Calculated properties

| formula | symmetry | case | theory | remark | E_vac − E_CBM [eV] |
|---|---|---|---|---|---|
| K2BeO2 | P21/c | (010) surface, 11.5 Å film | rev-vdW-DF2 | - | 1.99 |
| Na2UI6 | R-3 | sheet, 1 layer | TASK | - | 5.31 |
| CdGePAs | Cc | (010) surface, 12.4 Å film | PBEsol | - | 4.45 |
| TlHCl2 | P21/m | sheet, 2 layers | PBEsol | - | 3.57 |
| (112̄0)-oriented TiLi₂N₂ surface | P3̄m1 | film 4.6 angstroms in thickness | LDA | - | 3.26 |
| Ge₂SnF₈ | - | neutral Sn on the Ge site in a sheet, calculated in a cell of 33 atoms | PBEsol | doubtful | 3.55 |
| (010)-oriented MnHfO₄ surface | P2/c | film 15.4 angstroms in thickness | HISS | not the ground state | 5.99 |
| (112̄0)-oriented Cu₂CaSrAs₂ surface | P3̄m1 | film 6.3 angstroms in thickness | PBEsol | - | 3.75 |
| (101)-oriented HgAg₂I₄ surface | I4̄2m | film 11.3 angstroms in thickness | LDA | - | 4.43 |
| (100)-oriented Sn₂Pb₂SeTe₃ surface | C2/m | film 21.8 angstroms in thickness | HSE06 | - | 4.26 |
| (110)-oriented BiNa₂Cs surface | Fm3̄m | film 11.5 angstroms in thickness | HSE06 | - | 2.03 |
| TiS₃ | Cmcm | 2D slab, 2-layer | HISS | - | 4.64 |
| PtMn₃S₈ | R3̄m | 2D slab, 2-layer | HISS | - | 5.81 |
| Sr2NH | R-3m | (10-10) surface, 5.4 Å film | sX-LDA | - | 2.28 |
| Pb2SnSTe2 | P3m1 | (11-20) surface, 8.8 Å film | PBEsol | - | 3.79 |
| BeZn2Te3 | - | (100) film, about 8 Å thick ({110} on the underlying cubic axes), with Se for the outermost Te | TASK | - | 2.69 |